Calculated properties

We ran r2SCAN+rVV10 on the reaction O-H* + Hf(NO3)4 → O-Hf(NO3)3* + HNO3 at a full inhibitor layer of acetylacetone (enol) (bound by Hacac + OH* → C5H7O2* + H2O; 3.3 per nm²) on amorphous HfO2 with 6.7 OH per nm² (1.19 nm² cell) (remark: one patch of a glass that a learned potential made; the inhibitors move aside, over an unknown barrier) and found that its shorter reacting H–O bond distance at the saddle point is 1.10 Å, its longer active H-O distance in the transition state is 1.36 Å, its transition-state Hf···O separation, minimum of 3 reacting pairs is 1.97 Å and its d(Hf–O)_TS, longest of 3 reacting pairs is 3.57 Å.
We ran transition-state theory on optB88-vdW//r2SCAN+rVV10 on the reaction [CHO2]* + Mo(CO)6 → [CHO2]Mo(CO)5* + CO at a full inhibitor layer of HCOOH (bound by HCOOH → CHO2* + ½ H2; 5.6 per nm²) on bare TiN(100) (1.78 nm² cell, gas at 10 Pa) (remark: not checked against measurements; from a constrained structure, not a true saddle; with estimated vibrations) and found that its decadic logarithm of the reverse reaction rate constant, k in s⁻¹, at 250 °C is 6.0 and its log10 of the reaction probability per surface collision at 250 °C is -19.4.
When TiBr4 adsorbed on a full inhibitor layer of aniline (bound by aniline → C6H6N* + ½ H2; 1.9 per nm²) on clean Ru(0001) surface (supercell area of 1.57 nm²) is calculated with transition-state theory on optB88-vdW//r2SCAN+rVV10 (remark: not checked against measurements; with estimated vibrations), the Ea(molecular desorption, 400 °C) in the Arrhenius rate law is 1.34 eV, the log10 of the molecular desorption rate constant in s⁻¹ at 250 °C is 4.5, the log10 of the molecular desorption rate constant in s⁻¹ at 400 °C is 7.4 and the log10 of the molecular desorption rate constant in s⁻¹ at 550 °C is 9.3.
When (cyclopentadienyl)trimethoxohafnium adsorbed on a full inhibitor layer of butanethiol (bound by BuSH → C4H9S* + ½ H2; 6.1 per nm²), less one molecule per cell, on clean W(110) surface (in-plane cell area 1.48 nm², pressure of the gas 10 Pa) is calculated with transition-state theory on r2SCAN+rVV10 (remark: not checked against measurements; the reference layer relaxed to a lower form; with estimated vibrations), the log10 θeq of the intact molecule at 250 °C, neglecting reactions is -8.3.
We ran transition-state theory on HSE06-D3(BJ)//r2SCAN+rVV10 on the reaction O-H* + Ru(EtCp)(dmpd) → O-Ru(dmpd)* + EtCpH (Ru(EtCp)(dmpd) = (2,4-dimethylpentadienyl)(ethylcyclopentadienyl)ruthenium) on methylated amorphous SiO2 (a model of SiOCH), with 2.8 Si-CH3 and 1.4 OH per nm² (1.45 nm² cell, gas at 10 Pa) (remark: r2SCAN+rVV10 missed its lab check on sticking probabilities; one patch of a glass that a learned potential made; the slab may have a lower form) and found that its log10(net TOF / s⁻¹) at 150 °C, without competing reactions is -17.6, its log10(net TOF / s⁻¹) at 250 °C, without competing reactions is -13.4, its log10(net TOF / s⁻¹) at 350 °C, without competing reactions is -10.7 and its log10(net TOF / s⁻¹) at 450 °C, without competing reactions is -9.1.
When the reaction C4H7O2* → C3H7* + CO2 at a full inhibitor layer of butanoic acid (bound by nPrCOOH → C4H7O2* + ½ H2; 6.1 per nm²) on clean Cu(111) surface (supercell area of 1.48 nm²) is calculated with r2SCAN+rVV10 (remark: this method missed its lab check on layers' densities and losses; the gaseous product is hardly bound there), the heat of reaction at the DFT energy level (ΔE), to adsorbed products is 2.32 eV.